formula; case; functional; remark; Bader charge of the reacting W atom at the transition state [e]; Bader charge of the reacting Hf atom at the transition state [e]; Bader charge of the reacting N atom at the transition state [e]
bare (110) face of tungsten; "reaction HfCp(NMe2)3 → Hf(C5H5)(NMe2)2* + NMe2* (HfCp(NMe2)3 = (cyclopentadienyl)tris(dimethylamido)hafnium) at a full inhibitor layer of thiophene (bound by thiophene → C4H4S*; 2.7 per nm²), 1.48 nm² cell"; r2SCAN+rVV10; other bonds change too; 0.45; 2.31; -1.13